compound; symmetry; functional; remark; mixing energy relative to Li2O and K2O in the Fm-3m structure [meV/atom]
K3LiO2; Pn-3m; PBEsol; doubtful: the cell and its end members may not have kept one structure; 234.1